crystal	symmetry	case	theory	remark	γ_surf [J/m2]
Rb4PCl	Pmn21	(100) surface, 10.7 Å film	PET-OMat-S (machine-learned potential)	-	0.13
rhombohedral Al2AsSb (11-20)	#160	10.5 Å film	GGA-PBE	doubtful: it includes the strain energy of another functional's geometry	0.55
orthorhombic indium aluminum nitride (InAlN2)	#31	(010) surface plane, 5.9 Å film	GGA-PBE	-	3.10
rhombohedral intermetallic Li5Sn2 (0001)	#166	6.6 Å film	LDA (VWN)	doubtful: it includes the strain energy of another functional's geometry	0.78